compound & case & theory & remark & result \\
\hline
amorphous phase of La2Si2O7 & one H2O molecule, at the limiting aperture of a single model cell, centered 1.57 Å from the closest atom of the undeformed glass, with a nearest contact of 1.39 Å from diffusant H to network O & transition-state theory on r2SCAN+rVV10 & not checked against measurements; a learned potential made the glass; bonds of the glass change; may hold only below about 10^-4 Pa; for the intact gas, which may also react with the glass; what the saddle joins is unconfirmed; the barrier is only a lower bound for its path; a lower path may be missing; uncertain by an order of magnitude or more; a real film may be far more permeable & log₁₀[P/(mol m⁻¹ s⁻¹ Pa⁻¹)] (that cell, dilute gas, 25 °C) -29.0 \\
amorphous phase of MgAl2O4 & one Kr atom, at one cell's bottleneck, in a ring of 5 Al, 1 Mg and 6 O atoms, centred 1.3 Å from the nearest atom of the undisturbed glass, closest contact Kr to O 2.50 Å & transition-state theory on r2SCAN+rVV10 & not checked against measurements; a learned potential made the glass; bonds of the glass change; a lower path may be missing; uncertain by an order of magnitude or more; a real film may be far more permeable & log₁₀[P/(mol m⁻¹ s⁻¹ Pa⁻¹)] (that cell, dilute gas, 25 °C) -110.7; log₁₀[P/(mol m⁻¹ s⁻¹ Pa⁻¹)] (that cell, dilute gas, 200 °C) -75.2; log₁₀[P/(mol m⁻¹ s⁻¹ Pa⁻¹)] (that cell, dilute gas, 400 °C) -57.1 \\
non-crystalline SiOₓ of composition x = 1.5 (Si44O66 cell) & one NH3 molecule, at the limiting aperture of a single model cell, centered 2.77 Å from the closest atom of the undeformed glass, with a nearest contact of 2.32 Å from diffusant H to network O & transition-state theory on r2SCAN+rVV10 & not checked against measurements; the glass is a bond-switching model; may hold only below about 10^3 Pa; for the intact gas, which may also react with the glass; the gas only turns or shifts at the saddle; one of the path's saddles is unconfirmed, so the barrier may be too low; uncertain by an order of magnitude or more; a real film may be far more permeable & log₁₀[P/(mol m⁻¹ s⁻¹ Pa⁻¹)] (that cell, dilute gas, 25 °C) -15.4 \\
amorphous Ga2O3 & one triplet O2 molecule & transition-state theory on r2SCAN+rVV10 & not checked against measurements; a learned potential made the glass; the search can miss sites where the gas takes an electron or reacts; uncertain by an order of magnitude or more; a real film may be far more permeable; in some cells the gas only turns or shifts at the saddle, or the gas is partly an ion, which semilocal DFT favours, or some of the gas's spin passes to the glass, or the barrier is only a lower bound for its path, or a lower path may be missing & log10 permeability in mol/(m s Pa) at 25 °C (dilute-gas limit, median of 5 cells) -68.0; log10 permeability in mol/(m s Pa) at 200 °C (dilute-gas limit, median of 5 cells) -48.8; log10 permeability in mol/(m s Pa) at 400 °C (dilute-gas limit, median of 5 cells) -39.0 \\
amorphous phase of Y2Si2O7 & one Ar atom, at one cell's bottleneck, in a ring of 4 Y, 2 Si and 6 O atoms, centred 1.83 Å from the nearest atom of the undisturbed glass, closest contact Ar to O 2.56 Å & transition-state theory on r2SCAN+rVV10 & not checked against measurements; a learned potential made the glass; bonds of the glass change; one of the path's saddles is unconfirmed, so the barrier may be too low; uncertain by an order of magnitude or more; a real film may be far more permeable & log₁₀[P/(mol m⁻¹ s⁻¹ Pa⁻¹)] (that cell, dilute gas, 25 °C) -78.0; log₁₀[P/(mol m⁻¹ s⁻¹ Pa⁻¹)] (that cell, dilute gas, 200 °C) -54.4; log₁₀[P/(mol m⁻¹ s⁻¹ Pa⁻¹)] (that cell, dilute gas, 400 °C) -42.5; log₁₀[P/(mol m⁻¹ s⁻¹ Pa⁻¹)] (that cell, dilute gas, 900 °C) -30.4 \\
amorphous phase of GeO2 & one triplet O2 molecule, at one cell's bottleneck, in a ring of 11 Ge and 11 O atoms, centred 1.84 Å from the nearest atom of the undisturbed glass, closest contact O to O 2.43 Å & transition-state theory on r2SCAN+rVV10 & not checked against measurements; a learned potential made the glass; the search can miss sites where the gas takes an electron or reacts; the barrier is only a lower bound for its path; uncertain by an order of magnitude or more; a real film may be far more permeable & log₁₀[P/(mol m⁻¹ s⁻¹ Pa⁻¹)] (that cell, dilute gas, 25 °C) -32.3; log₁₀[P/(mol m⁻¹ s⁻¹ Pa⁻¹)] (that cell, dilute gas, 200 °C) -25.9; log₁₀[P/(mol m⁻¹ s⁻¹ Pa⁻¹)] (that cell, dilute gas, 400 °C) -22.5 \\
non-crystalline SiOₓ of composition x = 1.75 (Si40O70 cell) & one HF molecule, at one cell's bottleneck, in a ring of 10 Si and 9 O atoms, centred 1.97 Å from the nearest atom of the undisturbed glass, closest contact H to O 1.49 Å & transition-state theory on r2SCAN+rVV10 & not checked against measurements; the glass is a bond-switching model; may hold only below about 10^3 Pa; uncertain by an order of magnitude or more; a real film may be far more permeable & log₁₀[P/(mol m⁻¹ s⁻¹ Pa⁻¹)] (that cell, dilute gas, 25 °C) -17.3 \\
amorphous phase of Na2Si2O5 & one Ar atom & transition-state theory on rev-vdW-DF2 on r2SCAN+rVV10 geometries & not checked against measurements; a learned potential made the glass; uncertain by an order of magnitude or more; a real film may be far more permeable & log10 permeability in mol/(m s Pa) at 25 °C (dilute-gas limit, median of 5 cells) -45.7; log10 permeability in mol/(m s Pa) at 200 °C (dilute-gas limit, median of 5 cells) -33.9; log10 permeability in mol/(m s Pa) at 400 °C (dilute-gas limit, median of 5 cells) -28.0 \\
amorphous phase of LaAlO3 & one H2 molecule, at one cell's bottleneck, in a ring of 1 Al, 3 La and 4 O atoms, centred 1.83 Å from the nearest atom of the undisturbed glass, closest contact H to O 1.89 Å & transition-state theory on r2SCAN+rVV10 & not checked against measurements; a learned potential made the glass; for the intact gas, which may also react with the glass; a lower path may be missing; uncertain by an order of magnitude or more; a real film may be far more permeable & log₁₀[P/(mol m⁻¹ s⁻¹ Pa⁻¹)] (that cell, dilute gas, 25 °C) -39.0; log₁₀[P/(mol m⁻¹ s⁻¹ Pa⁻¹)] (that cell, dilute gas, 200 °C) -29.7; log₁₀[P/(mol m⁻¹ s⁻¹ Pa⁻¹)] (that cell, dilute gas, 400 °C) -25.0 \\
amorphous phase of GeS2 & one Cl2 molecule & transition-state theory on r2SCAN on r2SCAN+rVV10 geometries & not checked against measurements; a learned potential made the glass; may hold only below about 10^3 Pa; for the intact gas, which may also react with the glass; uncertain by an order of magnitude or more; a real film may be far more permeable; in some cells the gas reacts beyond the saddle, or the barrier is only a lower bound for its path, or one of the path's saddles is unconfirmed, so the barrier may be too low & log10 permeability in mol/(m s Pa) at 25 °C (dilute-gas limit, median of 5 cells) -34.1 \\
amorphous phase of As2Se3 & one CO molecule, at the limiting aperture of a single model cell, centered 1.31 Å from the closest atom of the undeformed glass, with a nearest contact of 2.96 Å from diffusant O to network As & transition-state theory on r2SCAN+rVV10 & not checked against measurements; a learned potential made the glass; a lower path may be missing; uncertain by an order of magnitude or more; a real film may be far more permeable & log₁₀[P/(mol m⁻¹ s⁻¹ Pa⁻¹)] (that cell, dilute gas, 25 °C) -30.2; log₁₀[P/(mol m⁻¹ s⁻¹ Pa⁻¹)] (that cell, dilute gas, 200 °C) -24.7; log₁₀[P/(mol m⁻¹ s⁻¹ Pa⁻¹)] (that cell, dilute gas, 400 °C) -21.9 \\
amorphous phase of Al2SiO5 & one Kr atom, at one cell's bottleneck, in a ring of 4 Al, 2 Si and 6 O atoms, centred 1.37 Å from the nearest atom of the undisturbed glass, closest contact Kr to Al 2.60 Å & transition-state theory on r2SCAN+rVV10 & not checked against measurements; a learned potential made the glass; bonds of the glass change; uncertain by an order of magnitude or more; a real film may be far more permeable & log₁₀[P/(mol m⁻¹ s⁻¹ Pa⁻¹)] (that cell, dilute gas, 25 °C) -92.9; log₁₀[P/(mol m⁻¹ s⁻¹ Pa⁻¹)] (that cell, dilute gas, 200 °C) -64.0; log₁₀[P/(mol m⁻¹ s⁻¹ Pa⁻¹)] (that cell, dilute gas, 400 °C) -49.3; log₁₀[P/(mol m⁻¹ s⁻¹ Pa⁻¹)] (that cell, dilute gas, 900 °C) -34.4 \\
amorphous phase of Y2O3 & one N2 molecule, at the limiting aperture of a single model cell, centered 1.82 Å from the closest atom of the undeformed glass, with a nearest contact of 2.18 Å from diffusant N to network O & transition-state theory on r2SCAN+rVV10 & not checked against measurements; a learned potential made the glass; bonds of the glass change; the gas is partly an ion, which semilocal DFT favours; a lower path may be missing; uncertain by an order of magnitude or more; a real film may be far more permeable & log₁₀[P/(mol m⁻¹ s⁻¹ Pa⁻¹)] (that cell, dilute gas, 25 °C) -71.4; log₁₀[P/(mol m⁻¹ s⁻¹ Pa⁻¹)] (that cell, dilute gas, 200 °C) -50.8; log₁₀[P/(mol m⁻¹ s⁻¹ Pa⁻¹)] (that cell, dilute gas, 400 °C) -40.2 \\
Si22C22O33H66 supercell representing low-k OSG (SiCOH) with one terminal methyl per Si & one NO molecule, at the limiting aperture of a single model cell, centered 1.91 Å from the closest atom of the undeformed glass, with a nearest contact of 2.50 Å from diffusant O to network H & transition-state theory on r2SCAN+rVV10 & not checked against measurements; the glass is a bond-switching model; the search can miss sites where the gas takes an electron or reacts; the top is approximate, as no saddle converged; uncertain by an order of magnitude or more; a real film may be far more permeable & log₁₀[P/(mol m⁻¹ s⁻¹ Pa⁻¹)] (that cell, dilute gas, 25 °C) -15.1; log₁₀[P/(mol m⁻¹ s⁻¹ Pa⁻¹)] (that cell, dilute gas, 200 °C) -14.9; log₁₀[P/(mol m⁻¹ s⁻¹ Pa⁻¹)] (that cell, dilute gas, 400 °C) -14.7 \\
amorphous phase of Hf2Si2O5N2 & one N2 molecule & transition-state theory on PBE0-D3(BJ) on r2SCAN+rVV10 geometries & not checked against measurements; a learned potential made the glass; for the intact gas, which may also react with the glass; uncertain by an order of magnitude or more; a real film may be far more permeable; in some cells the barrier is only a lower bound for its path, or the gas is partly an ion, which semilocal DFT favours & log10 permeability in mol/(m s Pa) at 25 °C (dilute-gas limit, median of 5 cells) -67.0; log10 permeability in mol/(m s Pa) at 200 °C (dilute-gas limit, median of 5 cells) -48.0; log10 permeability in mol/(m s Pa) at 400 °C (dilute-gas limit, median of 5 cells) -38.4; log10 permeability in mol/(m s Pa) at 900 °C (dilute-gas limit, median of 5 cells) -28.6 \\
amorphous phase of TiO2 & one N2 molecule & transition-state theory on r2SCAN on r2SCAN+rVV10 geometries & not checked against measurements; a learned potential made the glass; uncertain by an order of magnitude or more; a real film may be far more permeable; in some cells the gas only turns or shifts at the saddle, or the barrier is only a lower bound for its path, or a lower path may be missing, or one of the path's saddles is unconfirmed, so the barrier may be too low & log10 permeability in mol/(m s Pa) at 25 °C (dilute-gas limit, median of 5 cells) -90.4; log10 permeability in mol/(m s Pa) at 200 °C (dilute-gas limit, median of 5 cells) -62.8; log10 permeability in mol/(m s Pa) at 400 °C (dilute-gas limit, median of 5 cells) -48.8 \\
amorphous HfAl2O5 & one Ne atom, at one cell's bottleneck, in a ring of 2 Al, 2 Hf and 4 O atoms, centred 1.65 Å from the nearest atom of the undisturbed glass, closest contact Ne to Al 2.11 Å & transition-state theory on r2SCAN+rVV10 & not checked against measurements; a learned potential made the glass; bonds of the glass change; uncertain by an order of magnitude or more; a real film may be far more permeable & log₁₀[P/(mol m⁻¹ s⁻¹ Pa⁻¹)] (that cell, dilute gas, 25 °C) -62.3; log₁₀[P/(mol m⁻¹ s⁻¹ Pa⁻¹)] (that cell, dilute gas, 200 °C) -44.5; log₁₀[P/(mol m⁻¹ s⁻¹ Pa⁻¹)] (that cell, dilute gas, 400 °C) -35.5 \\
amorphous phase of GeSe2 & one HF molecule, at one cell's bottleneck, in a ring of 10 Ge and 10 Se atoms, centred 2.55 Å from the nearest atom of the undisturbed glass, closest contact H to Se 2.11 Å & transition-state theory on r2SCAN+rVV10 & not checked against measurements; a learned potential made the glass; may hold only below about 10^4 Pa; uncertain by an order of magnitude or more; a real film may be far more permeable & log₁₀[P/(mol m⁻¹ s⁻¹ Pa⁻¹)] (that cell, dilute gas, 25 °C) -15.1 \\
non-crystalline SiBCN with 8 atom % H (represented by Si28B24N54C8H10) & one NO molecule, at the limiting aperture of a single model cell, centered 1.73 Å from the closest atom of the undeformed glass, with a nearest contact of 2.03 Å from diffusant O to network H & transition-state theory on r2SCAN+rVV10 & not checked against measurements; the glass is a bond-switching model; the search can miss sites where the gas takes an electron or reacts; for the intact gas, which may also react with the glass; what the saddle joins is unconfirmed; the barrier is only a lower bound for its path; the top is approximate, as no saddle converged; uncertain by an order of magnitude or more; a real film may be far more permeable & log₁₀[P/(mol m⁻¹ s⁻¹ Pa⁻¹)] (that cell, dilute gas, 200 °C) -17.0; log₁₀[P/(mol m⁻¹ s⁻¹ Pa⁻¹)] (that cell, dilute gas, 400 °C) -16.5 \\
amorphous phase of TiSi2O6 & one CO molecule & transition-state theory on r2SCAN on r2SCAN+rVV10 geometries & not checked against measurements; a learned potential made the glass; uncertain by an order of magnitude or more; a real film may be far more permeable & log10 permeability in mol/(m s Pa) at 25 °C (dilute-gas limit, median of 5 cells) -37.3; log10 permeability in mol/(m s Pa) at 200 °C (dilute-gas limit, median of 5 cells) -29.3; log10 permeability in mol/(m s Pa) at 400 °C (dilute-gas limit, median of 5 cells) -25.2; log10 permeability in mol/(m s Pa) at 900 °C (dilute-gas limit, median of 5 cells) -21.0 \\